Computed values

Task: estimate the DFT-r2SCAN result for MgZn2Sb2 (No. 164).
Answer: density of states at the Fermi energy including spin-orbit interaction 0.12 per eV per atom

Task: estimate the DFT-r2SCAN result for HfTaB2 (Amm2).
Answer: density of states at the Fermi energy including spin-orbit interaction 0.30 per eV per atom and cohesive energy including spin-orbit coupling 7.32 eV/atom